- free pair of neutral oxygen and platinum atoms, zero of energy at infinitely separated atoms, lowest electronic state obtained: scalar-relativistic CCSD(T) (remark: not checked against measurements) interaction energy at a separation of 0.5 Å 938.5 eV, interaction energy at a separation of 0.6 Å 508.5 eV, interaction energy at a separation of 0.7 Å 280.9 eV
- Si(111) with all top-layer Si atoms singly H-terminated, reaction Si-H* + SiH3(NiPr2) → Si-SiH3* + HNiPr2 (ligand exchange on a hydrogen-ended surface), computational cell spanning 1.15 nm^2: rev-vdW-DF2//r²SCAN+rVV10 (remark: not checked against measurements; a lower path may exist) activation energy E_a measured from the adsorbed state 0.98 eV, transition-state energy relative to the separated reactants 0.54 eV, ΔE‡_rev (adsorbed products → TS) 0.92 eV, largest energy rise from any state to any later state along the reaction coordinate, including product desorption 0.98 eV
- gas-phase reaction BHI2 → BI2 + H: PBE0-D3(BJ) (remark: not checked against measurements) 298 K enthalpy of reaction 406.2 kJ mol⁻¹, reaction entropy ΔS at T = 298 K and p = 1 bar 117 J/(mol K)
- a-In–Ga–Zn–O with cation ratio In:Ga:Zn = 2:1:1, Zn atom (bonded to 4 O; 2.66 Å from the defect) at an O vacancy (charge +2; the missing O was bonded to 3 In and 1 Zn; nearest metals In at 2.2 Å, In at 2.6 Å, Zn at 2.7 Å, In at 2.7 Å and In at 3.3 Å): DFT-r2SCAN (remark: such values missed their lab check; a learned potential made the glass; includes a lasting rearrangement of the glass) QCC C_Q for Zn-67 -27.9 MHz, asymmetry parameter η of the electric field gradient tensor 0.67